formula & system & theory & remark & reaction threshold energy from thermochemistry at 0 K [eV] \\
\hline
F⁻ production by DEA to gas-phase TiF$_{3}$Cl with TiF$_{2}$Cl as the neutral fragment & - & r²SCAN-D4//ωB97X-D3(BJ) & not checked against measurements & 2.62 \\
the gas-phase dissociative electron attachment e⁻ + CHCl2Br → CHClBr + Cl⁻ & - & PBE0-D3(BJ)//ωB97X-D3(BJ) & not checked against measurements & -0.43 \\
the gas-phase dissociative ionization e⁻ + WCl5(OiPr) → WCl4(OiPr) + Cl⁺ + 2 e⁻ & - & PBE0-D3(BJ)//ωB97X-D3(BJ) & not checked against measurements & 15.33 \\
gas-phase dissociative electron attachment e⁻ + AlMe3(NCMe) → AlMe3⁻ + MeCN & NCMe: acetonitrile & ωB97M-V//ωB97X-D3(BJ) & not checked against measurements & 0.90 \\
the gas-phase dissociative ionization e⁻ + NbOCl3 → NbOCl2⁺ + Cl + 2 e⁻ & - & r²SCAN-D4//ωB97X-D3(BJ) & not checked against measurements & 13.14 \\
reaction SiHBr$_{2}$I(g) + e⁻ → SiBr$_{2}$I⁻(g) + H(g) & - & PBE0-D3(BJ)//ωB97X-D3(BJ) & not checked against measurements & 0.41 \\
the gas-phase dissociative electron attachment e⁻ + SnF(NH2)3 → Sn(NH2)3⁻ + F & - & B2GP-PLYP-D3(BJ)//ωB97X-D3(BJ) & not checked against measurements & 2.97 \\
gas-phase electron-impact dissociative ionization CF₃OCHF₂ + e⁻ → F⁺ + CF₃OCHF + 2e⁻ & parent molecule: difluoromethyl trifluoromethyl ether & PBE0-D3(BJ)//ωB97X-D3(BJ) & - & 22.56 \\
the gas-phase dissociative ionization e⁻ + C2H3 → C2H2⁺ + H + 2 e⁻ & parent molecule: vinyl radical & PBE0-D3(BJ)//ωB97X-D3(BJ) & not checked against measurements & 12.87 \\
the gas-phase dissociative electron attachment e⁻ + Ir(MeCp)(C2H4) → Ir(C2H4) + MeCp⁻ & - & PBE0-D3(BJ)//ωB97X-D3(BJ) & not checked against measurements & 2.38 \\
gas-phase electron-impact dissociative ionization RuOCl₃ + e⁻ → O⁺ + RuCl₃ + 2e⁻ & - & r²SCAN-D4//ωB97X-D3(BJ) & not checked against measurements & 18.19 \\
gas-phase dissociative ionization e⁻ + SnEt → Sn⁺ + C2H5 + 2 e⁻ & - & ωB97M-V//ωB97X-D3(BJ) & not checked against measurements & 9.08 \\
gas-phase ion-pair formation e⁻ + GeCl(NMe2)2 → GeCl(NMe2)⁺ + NMe2⁻ + e⁻ & - & r²SCAN-D4//ωB97X-D3(BJ) & not checked against measurements & 8.71 \\
reaction MoOCl$_{2}$(g) + e⁻ → MoCl$_{2}$⁻(g) + O(g) & - & r²SCAN-D4//ωB97X-D3(BJ) & not checked against measurements & 4.44 \\
InF$_{2}$ + F⁺ + 2e⁻ channel in the electron ionization of gas-phase InF$_{3}$ & - & CCSD(T)//ωB97X-D3(BJ) & not checked against measurements & 21.76 \\
gas-phase dissociative electron attachment e⁻ + AlMe(tBu) → Al(tBu) + CH3⁻ & - & B2GP-PLYP-D3(BJ)//ωB97X-D3(BJ) & not checked against measurements & 1.91 \\
O⁻ production by DEA to gas-phase ReO$_{3}$ with ReO$_{2}$ as the neutral fragment & - & r²SCAN-D4//ωB97X-D3(BJ) & not checked against measurements & 5.33 \\
the gas-phase dissociative ionization e⁻ + Te(tBu)F → TeF⁺ + tBu + 2 e⁻ & - & r²SCAN-D4//ωB97X-D3(BJ) & not checked against measurements & 10.99 \\
the gas-phase dissociative ionization e⁻ + RhFCl → RhF + Cl⁺ + 2 e⁻ & - & ωB97M-V//ωB97X-D3(BJ) & not checked against measurements & 16.41 \\
F⁻ formation from CF$_{2}$=CH by gas-phase DEA with C$_{2}$HF as the neutral co-product & parent molecule: 2,2-difluorovinyl radical & CCSD(T)//ωB97X-D3(BJ) & not checked against measurements & -0.71 \\
gas-phase dissociative ionization e⁻ + WCl5(SMe) → WCl5 + SMe⁺ + 2 e⁻ & - & PBE0-D3(BJ)//ωB97X-D3(BJ) & not checked against measurements & 10.57 \\
gas-phase ion-pair formation e⁻ + Co(CO)2(NO)(CNMe) → Co(CO)2(CNMe)⁺ + NO⁻ + e⁻ & CNMe: methyl isocyanide & B2GP-PLYP-D3(BJ)//ωB97X-D3(BJ) & not checked against measurements & 7.72 \\
gas-phase dissociative ionization e⁻ + PGMEA → CH3OCH2C(CH3)OC(O)CH3⁺ + H + 2 e⁻ & parent molecule: 1-methoxy-2-propyl acetate & ωB97M-V//ωB97X-D3(BJ) & - & 10.27 \\
the gas-phase ion-pair formation e⁻ + Si(nPr)(OMe)2 → Si(OMe)2⁺ + nPr⁻ + e⁻ & - & CCSD(T)//ωB97X-D3(BJ) & not checked against measurements & 10.16 \\
the gas-phase dissociative ionization e⁻ + LaO(OH) → LaO⁺ + OH + 2 e⁻ & - & CCSD(T)//ωB97X-D3(BJ) & not checked against measurements & 9.89 \\
the gas-phase dissociative electron attachment e⁻ + MnCl(CO)3 → MnCl(CO)2⁻ + CO & - & PBE0-D3(BJ)//ωB97X-D3(BJ) & not checked against measurements; the double hybrid and the other functionals disagree; a ground state's spin is unsure & -1.00 \\
gas-phase electron-impact dissociative ionization e + SbF$_{5}$ → SbF$_{4}$⁺ + F + 2e & - & PBE0-D3(BJ)//ωB97X-D3(BJ) & not checked against measurements & 14.00 \\
reaction MnBr(CO)(g) + e⁻ → Mn(CO)⁻(g) + Br(g) & - & ωB97M-V//ωB97X-D3(BJ) & not checked against measurements; spin-contaminated & 3.11 \\
C$_{2}$H$_{3}$F + H⁺ + 2e⁻ channel in the electron ionization of gas-phase CH$_{2}$FCH$_{2}$ & parent molecule: 2-fluoroethyl radical & PBE0-D3(BJ)//ωB97X-D3(BJ) & not checked against measurements & 15.09 \\
the gas-phase dissociative electron attachment e⁻ + ClCN → CCl⁻ + N & parent molecule: cyanogen chloride & ωB97M-V//ωB97X-D3(BJ) & not checked against measurements & 6.75 \\
gas-phase DI process e⁻ + C(OH)$_{2}$ → 2e⁻ + C(OH)⁺ + OH & - & ωB97M-V//ωB97X-D3(BJ) & not checked against measurements & 12.62 \\
reaction SrH$_{2}$(g) + e⁻ → SrH⁻(g) + H(g) & - & PBE0-D3(BJ)//ωB97X-D3(BJ) & not checked against measurements & 1.46 \\